## Co4Pd5 (space group I4/mmm, No. 139)
SevenNet-0 (machine-learned potential) results
ΔHf: 0.08 eV per atom

## Sc2PdSb3 (space group P-4m2, No. 115)
DFT (r2SCAN) results
ΔHf: -0.68 eV per atom

## Ba2SbBr (space group R-3m)
PBEsol+D3(BJ) results
ΔHf: -1.79 eV per atom

## Au6Si (space group R-3)
hybrid DFT (HSE06) results
ΔHf: 0.08 eV per atom

## NiAgRu6 (space group P2/m, No. 10)
WC results
remark: doubtful: it includes the strain energy of another functional's geometry
ΔHf: 0.24 eV per atom

## titanite-type CaGe2O5 (space group C2/c, No. 15)
DFT (PBEsol) results
ΔHf: -2.21 eV per atom

## Ni3Co4Ga (space group P4/mmm, No. 123)
mBEEF results
remark: doubtful: it includes the strain energy of another functional's geometry
ΔHf: -0.11 eV per atom

## Ba4CuNiF12 (space group C2/m, No. 12)
DFT (PBEsol) results
remark: doubtful
ΔHf: -3.10 eV per atom

## GeTi2C2Sn (space group I-4m2, No. 119)
hybrid DFT (HSE06) results
ΔHf: 0.38 eV per atom

## Sc2InGa2N5 (space group P-1), P-1 order with 56% unlike pairs
GAM results
remark: doubtful: it includes the strain energy of another functional's geometry
ΔHf: -0.18 eV per atom

## CuSnO2 (space group Imma)
rVV10 results
remark: not the ground state
ΔHf: -0.95 eV per atom

## Hf3Zr3VBi2 (space group P-62m)
DFT (PBEsol) results
ΔHf: -0.25 eV per atom

## InGeTe2 (space group P4/mmm, No. 123)
SevenNet-0 (machine-learned potential) results
ΔHf: -0.21 eV per atom

## Sn2SiSSe5 (space group P3m1, No. 156)
LAK results
remark: doubtful: it includes the strain energy of another functional's geometry
ΔHf: -0.25 eV per atom

## AuTlI4 (space group C2/m, No. 12)
DFT-LDA results
remark: doubtful: it includes the strain energy of another functional's geometry
ΔHf: -0.53 eV per atom

## CoAgInSb (space group P2/m, No. 10)
mBEEF results
remark: doubtful: it includes the strain energy of another functional's geometry
ΔHf: 0.09 eV per atom